Calculated properties

evGW0@r2SCAN run on BeMg3TeS3 (R3m) finished: calculated band gap = 3.57 eV
PBEsol run on trigonal C₂Ga₂TaTi₃ (P3m1) finished: bulk modulus K = 166 GPa
HSE06 run on ZrWSe4 (P2/m) finished: DOS within ~0.2 eV of EF = 0.470 states/eV per atom
GW (G₀W₀@HSE06) run on tetragonal BeO₂Rb₂ (I4/mmm) finished: calculated minimum direct band gap = 5.346 eV
PET-OMAD-S (machine-learned potential) run on BaTiAs2O8 (P-3m1) finished: volume per atom = 15.4 Å³/atom
WC run on 4H-Ag (P63/mmc), +2.4% uniaxial strain along [11-20] finished: DOS within ~0.2 eV of EF = 0.280 states/eV per atom, ⟨vF⟩ = 13.36 10⁵ m/s
LDA run on MgAs2O6 (P-31m) finished: bulk modulus K = 155 GPa
PBEsol run on GaAl3BP5 (R3m), +2% biaxial strain in the (0001) plane finished: elastic strain energy = 8.633 meV per atom, mean in-plane stress σ∥ (positive = tensile) = 3.617 GPa